Computed values

Within transition-state theory on ωB97M(2)//PBE0-D3(BJ) with Lindemann falloff, the gas-phase reaction Al(iPr-amd)Cl2 → AlHCl2 + CH3CH(CH3)NC(CH3)NC(CH3)CH3 (iPr-amd: N,N'-diisopropylacetamidinate) (remark: the same calculation in ωB97M-V missed its lab check on main-group rates; the saddle lies below the separated products; a bond opens before this saddle, over an unknown barrier) is found to have a log10 of an upper bound on the rate constant in s⁻¹ (300 °C, in 100 Pa of N2) of -8.1.
gaseous Mo(CO) (name: carbonylmolybdenum) was studied in ωB97M-V//ωB97X-D3(BJ), where its vertical ionization energy equals 6.59 eV and its adiabatic ionization energy equals 6.13 eV.
N at the Σ19 (116)[1-10] symmetric tilt grain boundary in bcc Mo (one solute atom per 0.61 nm²) was studied in RPBE (remark: only its sign in r2SCAN was checked against measurements), where its Rice-Wang change in the work of separation per solute atom (negative if embrittling) (solute at its most stable site on either fracture surface) equals -1.04 eV.
An O atom (bonded to 1 In, 1 Ga and 2 Zn; 2.86 Å from the defect) at interstitial H (charge -1; as a hydroxyl; nearest metals Ga at 2.5 Å, In at 2.6 Å, Zn at 2.8 Å, Zn at 2.9 Å and In at 3.1 Å) in InGaZnO$_{4}$ (amorphous) was studied in r2SCAN meta-GGA (remark: not checked against measurements; a learned potential made the glass; it may ionize in a larger cell; metals trap two of the electrons, and in HSE06 such forms are almost never as stable as charge +1; without the cell's charged background, about 0.2 eV higher per unit of positive charge; with the core hole its sign may differ), where its initial-state O 1s binding-energy shift (relative to its element's mean in the defect-free film) equals -0.24 eV and its initial-state O 1s binding-energy shift (relative to the same atom without the defect) equals -0.15 eV.